Within PBEsol on HSE06 geometries, the complex formed by a Sr-on-Hf substitution and a N-on-O substitution (Sr_Hf–N_O) in ordered Hf0.5Zr0.5O2 (#7) (polar orthorhombic phase, Hf and Zr in alternate (001) planes, charge 0, spin 1/2, on the O site with 2 Hf and 1 Zr at a mean 2.11 Å, about C1 symmetry, nucleus: Sr with 7 O at 2.34 to 2.93 Å and 1 N at 2.70 Å, part of the defect, 2.7 Å from the atom with the most spin) (remark: the isotropic part lacks core polarization) is found to have an isotropic hyperfine interaction constant A_iso for ⁸⁷Sr of 0.23 MHz and a ⁸⁷Sr anisotropic hyperfine coupling b (A∥ = a + 2b) of -0.28 MHz.